With r2SCAN+SOC, we obtain for a slab cut parallel to the (110) plane of GaP (about 10 Å thick, with Sb for the outermost P) an ionization potential of 4.24 eV.